amorphous Ga-Zn-O with Ga:Zn = 2:1, O atom (neighbours Ga at 1.86 Å (which has 4 O), Ga at 1.87 Å (4 O), Zn at 1.98 Å (4 O); 2.4 Å from the defect) at an O vacancy (charge +2; the missing O was bonded to 2 Ga and 1 Zn; nearest metals Zn at 1.7 Å, Ga at 2.2 Å, Ga at 2.6 Å, Ga at 3.1 Å and Zn at 3.1 Å)
functional: r2SCAN with half a core hole
remark: such values missed their lab check; a learned potential made the glass; includes a lasting rearrangement of the glass
shift of the onset of the O K-edge absorption (relative to the same atom without the defect): 0.24 eV
shift of the centroid of the O K-edge absorption (relative to the same atom without the defect): -0.38 eV

single Ta adatom at a close-packed step on vicinal Nb(110)
functional: transition-state theory on r2SCAN+rVV10 with PBEsol's prefactor
remark: this method missed its lab check on barriers; the slab's magnetism may be an artefact
rate per path of descending the step by a hop (25 °C): 3.1e-19 s⁻¹
rate per path of descending the step by a hop (100 °C): 4.7e-13 s⁻¹
rate per path of descending the step by a hop (250 °C): 5.2e-06 s⁻¹
rate per path of descending the step by a hop (400 °C): 0.042 s⁻¹

loss of one H atom from adsorbed CH3CHCH2 to the surface, forming CH3CHCH* and H*, on Al-terminated NiAl(100)
functional: RPBE//rev-vdW-DF2
activation barrier from the adsorbed reactant: 1.29 eV
energy of the transition state relative to the gas-phase reactant: 0.30 eV

the gas-phase oxidative addition RhH(PF3)3 + H2O → RhH2(OH)(PF3)3
functional: transition-state theory with Eckart tunneling on PW6B95-D3(BJ)//ωB97X-D3(BJ)
remark: the same calculation in ωB97M-V missed its lab check on rates; may be far slower at low pressure
log10 of the rate constant in cm³ molecule⁻¹ s⁻¹ (100 °C, high-pressure limit): -33.6
log10 of the rate constant in cm³ molecule⁻¹ s⁻¹ (200 °C, high-pressure limit): -29.5
log10 of the rate constant in cm³ molecule⁻¹ s⁻¹ (300 °C, high-pressure limit): -26.7
log10 of the rate constant in cm³ molecule⁻¹ s⁻¹ (400 °C, high-pressure limit): -24.7

additional N atom in a-Ti35Si22N43, mean of per-cell values, equilibrium occupation probability of 0.5 for the minimum-energy site, ideal gaseous N2
functional: r2SCAN meta-GGA
remark: not checked against measurements; a most stable site has a host atom moved to another place, and a lower one may have been missed; a learned potential made the glass
log10 of the gas pressure in bar (25 °C): -60.3
log10 of the gas pressure in bar (100 °C): -46.3
log10 of the gas pressure in bar (400 °C): -21.6

a-GeSe2, reaction Ge-Se + HF → Ge-F + H-Se of one molecule with one Ge-Se bond, product state for one 2.44 Å Ge–Se bond chosen for a low-energy transition state, attacked Ge bonded to 2 Se, leaving Se bonded to 2 Ge with a bond angle of 94°
functional: r2SCAN+rVV10
remark: a learned potential made the glass; the attacked bond doesn't fully break
Bader charge of the attacked Ge: 1.04 e
Bader charge of the leaving Se: -0.18 e
Bader charge of the molecule's F: -0.75 e
Bader charge of the transferred H: -0.01 e

FeSi-type RuSi, interstitial Pt atom
functional: HSE06 hybrid DFT
remark: an unsure finite-size correction; a lower state may be missing; a charge may not be stable; this method missed its lab check on levels
zero phonon line (electron capture at charge 0): 0.39 eV
relaxation energy (electron capture at charge 0): 0.08 eV
emission peak if radiative (electron capture at charge 0): 0.31 eV
emission width at 300 K (electron capture at charge 0): 0.15 eV

OH-terminated α-cristobalite SiO2(101) bearing 4.9 single Si–OH groups per square nanometer, N atom (in C6H18N3V; bonded to 2 C and V; one of 3 alike) of the adsorbed product of the step O-H* + V(NMe2)4 → O-V(NMe2)3* + HNMe2, 0.61 nm⁻² coverage
functional: r2SCAN+rVV10
remark: the product may have lower forms
bond length N-C: 1.45 Å
bond length N-V: 1.84 Å
height above the adsorbate-free surface's top heavy atom: 2.4 Å

the gas-phase dissociative ionization e⁻ + AsMe2(NHtBu) → AsMe2 + NHtBu⁺ (rearranged) + 2 e⁻
functional: B2GP-PLYP-D3(BJ)//ωB97X-D3(BJ)
remark: not checked against measurements
thermochemical threshold energy at 0 K: 7.64 eV

beta-Si3N4, Ti substituting for Si complexed with Al substituting for Si, charge 0, spin 1/2, about C1 symmetry, nucleus: N with 3 Si at 1.74 to 1.76 Å, 2.86 Å from the atom with the most spin
functional: HSE06 hybrid DFT
principal ¹⁴N hyperfine value (smallest in size): 0.37 MHz
principal ¹⁴N hyperfine value (middle in size): 0.37 MHz
principal ¹⁴N hyperfine value (largest in size): 16.4 MHz
core-polarization part of the isotropic ¹⁴N hyperfine coupling: -5.21 MHz

Ta(NH2)2I3 + NH3 → Ta(NH2)3I2 + HI (gas-phase protonolysis)
functional: transition-state theory with Eckart tunneling on ωB97M-V//ωB97X-D3(BJ)
remark: this method missed its lab check on rates
log10 of the rate constant in cm³ molecule⁻¹ s⁻¹ (100 °C, high-pressure limit): -17.0
log10 of the rate constant in cm³ molecule⁻¹ s⁻¹ (200 °C, high-pressure limit): -16.3
log10 of the rate constant in cm³ molecule⁻¹ s⁻¹ (300 °C, high-pressure limit): -15.8
log10 of the rate constant in cm³ molecule⁻¹ s⁻¹ (400 °C, high-pressure limit): -15.4

rhombohedral Bi2Se3 (R-3m), Be substituting for Bi, best-case growth conditions for incorporation, μ_Be = -1.88 eV and μ_Bi = -1.09 eV with the elemental standard states as zero
functional: r2SCAN+rVV10 with HSE06 band edges + a hydrogenic model with r2SCAN's band mass
remark: not checked against measurements
formation energy with Fermi level at valence band top (charge 0): 1.40 eV

a single W adatom on two layers of pseudomorphic Mo on Ta(110)
functional: r2SCAN+rVV10
remark: the added element's arrangement is assumed
distance to the nearest Mo atom (at its lowest site): 2.42 Å
height above the clean surface's outermost atom (at its lowest site): 1.34 Å
Bader charge (at its lowest site): -0.34 e
magnitude of its Hirshfeld spin moment (at its lowest site): 0.00 μB

Al_Si defect near the polar-face SiO2/4H-SiC interface, interface 2: SiO2 on C-face 4H-SiC(000-1), depth in SiC: 1.4 Å, nearest neighbors of site: 4 C
functional: HSE06 hybrid DFT
remark: one site in one model; one charge is only metastable; includes a wider rearrangement of the stack; this method missed its lab check; includes rebonding
vertical level above valence band of 4H-SiC (charge +1 to 0): 1.03 eV
relaxation energy after the vertical transition (charge +1 to 0): 1.91 eV
mass-weighted displacement ΔQ between the charge states (+1/0): 7.5 amu^½ Å

SiHCl2 adsorbed on Si-terminated tetragonal WSi2(112) precovered with 4.0 N(CH3)2 per nm², 1.24 nm² cell
functional: r2SCAN+rVV10//rev-vdW-DF2
remark: the same calculation in rev-vdW-DF2 missed its lab check on clean surfaces
formation energy (against HCl(g), SiH4(g) and H2(g)): -2.19 eV

wurtzite GaN (P63mc), Ca on Ga's site next to P on N's site, net spin 1 μB at charge +2 and 0 μB at charge +1, in a metastable form at charge +2
functional: DD-r2SCAN
remark: it has rearranged away from the named sites; one charge is never the lowest (negative U); such values missed their lab check
emission width at 0 K (electron capture at charge +2): 0.45 eV

single rhodium atom on the (111) face of gold
functional: r2SCAN+rVV10
remark: this method missed its lab check on metal adatoms; functionals disagree on its spin
adsorption energy from the free atom (negative if bound): -3.207 eV

zinc-doped Hf0.5Zr0.5O2 in the polar Pca2_1 phase, Zn on 3.12% of cation sites with compensating V_O on 1.56% of O sites, (001) film, +2% biaxial strain, Zr16Hf15ZnO63 SQS cell, homogeneous polarization switching with polar and spacer layers interchanged
functional: r2SCAN+rVV10
remark: this method missed its lab check; the path passes a structure below both polar states; real films switch at far lower fields
intrinsic coercive field from the path's steepest slope (forward): 22.3 MV/cm
intrinsic coercive field from the path's steepest slope (backward): 21.7 MV/cm

a free-standing (110) film of 6 cation layers cut from rutile (P42/mnm) SnO2, 2×1 cell, bare, doped with 1 Ti for Sn per 43 Å² cell, dopants in the outermost cation layer
functional: r2SCAN on r2SCAN+rVV10 geometries
remark: the same calculation in r2SCAN+rVV10 missed its lab check
segregation energy from the film's middle (negative if favorable): -0.599 eV per Ti

unterminated 4H-SiC(11-20) surface, C atom (in CH3; bonded to 3 H, and to Si of the surface) of reacted SiMe3(NMe2) (split into C4H12NSi (on C and Si) and CH3 (on Si)), 0.93 nm⁻² coverage
functional: HSE06 ΔSCF on r2SCAN+rVV10 geometries
remark: its lab check passed, but had no case like this; other products may be lower
core-level C 1s binding energy (from the vacuum level of the adsorbate-free surface, calibrated to one measured line): 288.80 eV
core-level C 1s binding-energy shift (relative to the substrate's own line): 0.90 eV

aqueous [Ce(NO2)(H2O)7]²⁺, distorted capped square antiprismatic, doublet, ligand bound by 2 O; ligand, in any protonation state: nitrite
functional: B3LYP-D4/C-PCM with no outer waters
shortest bond length from Ce to the ligand's O: 2.648 Å
longest bond length from Ce to the ligand's O: 2.711 Å
shortest bond length from Ce to water: 2.572 Å
longest bond length from Ce to water: 2.605 Å

orthorhombic Pbcn Hf0.5Zr0.5O2, coherent with the (011) plane of the polar phase at +2% biaxial strain, in its own most stable orientation, one SQS supercell (Hf16Zr16O64)
functional: r2SCAN+rVV10
mean Bader charge of Hf: 2.74 e
mean Bader charge of Zr: 2.71 e
mean Bader charge of O: -1.36 e

HfZrO4 (Pc), Y on Zr's site next to interstitial H, net spin 0 μB at charge 0 and 1 μB at charge -1
functional: r2SCAN meta-GGA
remark: one charge is never the lowest (negative U); one charge would lose its carrier to a band; the host also self-traps holes; such energies were too low in their lab check
vertical emission energy if radiative (hole capture at charge -1): 3.41 eV

diamond-cubic Ge (Fd-3m), In on Ge's site next to N on Ge's site, at the measured lattice, charge -1, spin 1/2, about C3v symmetry
functional: DD-PBE0 on HSE06 geometries
remark: the cell is far too small for this state; sensitive to the k-mesh
net spin on all the Ge atoms: 0.93 electrons
net spin on all the In atoms: 0.02 electrons
net spin on all the N atoms: 0.05 electrons

amorphous Ga-Zn oxide (Ga:Zn = 1:2), Zn atom (with a share of the trapped electrons; neighbours O at 1.93, 2.04 and 2.05 Å; nearest metal Zn at 2.48 Å; 4.13 Å from the defect) at interstitial H (charge -1; as a hydroxyl; nearest metals Zn at 2.3 Å, Zn at 2.4 Å, Zn at 2.6 Å, Zn at 2.7 Å and Ga at 3.0 Å)
functional: HSE06 ΔSCF on r2SCAN geometries
remark: not checked against measurements; a learned potential made the glass; metals trap two of the electrons, and in HSE06 such forms are almost never as stable as charge +1; includes a lasting rearrangement of the glass; without the cell's charged background, about 0.2 eV higher per unit of positive charge
core-level Zn 2p binding-energy shift (relative to its element's mean in the defect-free film): -0.53 eV

cubic InP (F-43m), Ni_In substitutional defect in the In core of a 60° full dislocation, Burgers vector 1/2⟨110⟩, line along ⟨110⟩, glide plane (111), core structure: glide set, with a 5/7 ring and a single period, one defect per 16.7 Å of line
functional: r2SCAN meta-GGA
distance from Ni to its nearest atom (at the core, charge 0): 2.20 Å
Löwdin charge of Ni (at the core, charge 0): 0.66 e
Hirshfeld moment of Ni (at the core, charge 0): 0.60 μB
distance of its best site from the core's centre (charge 0): 3.0 Å
excess Voronoi volume of its best site in the clean core (charge 0): 2.7 %

the reaction CH3CH2I* → C2H5* + I* on Rh(111) precovered with 2.5 Me-amd per nm², 1.57 nm² cell, Me-amd: N,N'-dimethylacetamidinate
functional: harmonic transition-state theory on rev-vdW-DF2
remark: this method missed its lab check on clean surfaces' barriers
log10 of the forward rate constant in s⁻¹ (200 °C): 8.7
log10 of the forward rate constant in s⁻¹ (300 °C): 9.3
log10 of the forward rate constant in s⁻¹ (400 °C): 9.7
log10 of the backward rate constant in s⁻¹ (300 °C, per site at unit coverages): -3.8

amorphous Ga-Zn-O with Ga:Zn = 1:1, Ga atom (bonded to 4 O; 3.84 Å from the defect) at an O vacancy (charge +2; the missing O was bonded to 2 Ga and 1 Zn; nearest metals Zn at 2.5 Å, Ga at 2.9 Å, Ga at 2.9 Å, Zn at 2.9 Å and Ga at 3.1 Å)
functional: r2SCAN meta-GGA
remark: not checked against measurements; a learned potential made the glass; includes a lasting rearrangement of the glass; without the cell's charged background, about 0.2 eV higher per unit of positive charge; with the core hole its sign may differ
initial-state Ga 1s binding-energy shift (relative to its element's mean in the defect-free film): -0.30 eV
initial-state Ga 1s binding-energy shift (relative to the same atom without the defect): -0.08 eV

amorphous In-Ga oxide (In:Ga = 2:1), O atom (bonded to 3 In; 3.40 Å from the defect) at an O vacancy holding one H (charge +1; as H on metal; the missing O was bonded to 2 In and 1 Ga; nearest metals Ga at 2.0 Å, In at 2.1 Å, In at 2.2 Å, In at 3.4 Å and In at 3.6 Å)
functional: LAK on r2SCAN geometries
remark: such values missed their lab check; a learned potential made the glass; includes a lasting rearrangement of the glass
quadrupole coupling C_Q of ¹⁷O: 5.41 MHz

substitutionally In-doped MgZnO2 (Pmc21, 6.25% of Zn sites, 1.3×10²¹ cm⁻³), ordered alloy, periodic dopants in charge state q = 0, undoped lattice parameters from r2SCAN
functional: r2SCAN meta-GGA
remark: the same calculation in HSE06 missed its lab check
change from spin-orbit coupling in the optical effective mass (undoped host with as many electrons in rigid bands): 0.0 %

otherwise H-covered AlN(0001) surface, reaction B(C2H5)3(g) + NH2* → NH(B(C2H5)2)* + C2H6(g) (exchange with a surface group; the two bonds swap partners) at a surface Al atom, H on three top atoms in four, a neighbouring Al bears H, 1.00 nm² cell
functional: RPBE//r2SCAN+rVV10
remark: not checked against measurements; the surface rearranged as it relaxed
activation barrier (from the adsorbed state): 1.39 eV
transition-state energy (relative to the separated reactants): 1.98 eV
reverse barrier (from the adsorbed products): 2.57 eV
overall barrier (largest rise from any state to a later one, desorption included): 1.98 eV

aqueous cleavage of the Si-O bond of Si(OH)-O at a corner of the cube Si8O12, whose other corners bear H (a cluster model of SiO2) by acid hydrolysis with H3O⁺, 3 added explicit waters, c(etchant) = 1 mol/L, along the associative path
functional: ωB97M-V/C-PCM//B3LYP-D4
remark: this method missed its lab check; the change with temperature is unreliable; probably too high, as the hydronium must stay beside the bond
log10 of the Eyring rate per bond in s⁻¹ (80 °C, 1 mol/L of etchant): -3.2
log10 of the Eyring rate per bond in s⁻¹ (160 °C, 1 mol/L of etchant): -1.9